gaseous GaCpMe2, name: (cyclopentadienyl)dimethylgallium by ωB97M-V//ωB97X-D3(BJ) -> Ga 4p AO contribution to the excess-electron MO (rearranged anion) 48 %, Ga 4s AO contribution to the excess-electron MO (rearranged anion) 18 %, C 2p AO contribution to the excess-electron MO (rearranged anion) 17 %, H 1s AO contribution to the excess-electron MO (rearranged anion) 6 %, added-electron MO fraction not in occupied free-atom subshells, rearranged anion 8 %, ⟨r²⟩^(1/2) of the extra electron's orbital in the rearranged anion 2.4 Å
gaseous Ga(O2CH), name: (formato)gallium by ωB97M-V//ωB97X-D3(BJ) -> Ga 4p AO contribution to the excess-electron MO (rearranged anion) 97 %, ⟨r²⟩^(1/2) of the extra electron's orbital in the rearranged anion 2.5 Å
gaseous GaCl2(dmp), name: dichloro(3-dimethylaminopropyl)gallium by ωB97M-V//ωB97X-D3(BJ) -> Ga 4p AO contribution to the excess-electron MO (rearranged anion) 37 %, Ga 4s AO contribution to the excess-electron MO (rearranged anion) 26 %, Cl 3p AO contribution to the excess-electron MO (rearranged anion) 16 %, C 2p AO contribution to the excess-electron MO (rearranged anion) 11 %, added-electron MO fraction not in occupied free-atom subshells, rearranged anion 6 %, ⟨r²⟩^(1/2) of the extra electron's orbital in the rearranged anion 2.1 Å
gaseous GaMe2(O2CH), name: (formato)dimethylgallium by ωB97M-V//ωB97X-D3(BJ) -> Ga 4p AO contribution to the excess-electron MO (rearranged anion) 46 %, Ga 4s AO contribution to the excess-electron MO (rearranged anion) 21 %, C 2p AO contribution to the excess-electron MO (rearranged anion) 10 %, H 1s AO contribution to the excess-electron MO (rearranged anion) 6 %, added-electron MO fraction not in occupied free-atom subshells, rearranged anion 9 %, ⟨r²⟩^(1/2) of the extra electron's orbital in the rearranged anion 2.1 Å